{"formula": "Sc2BiSbS4", "sg": "C2", "xc": "LDA", "remark": "doubtful: it includes the strain energy of another functional's geometry", "excess enthalpy over a mechanical mixture of C2/c ScBiS2 and C2/c ScSbS2 [meV atom⁻¹]": -0.158}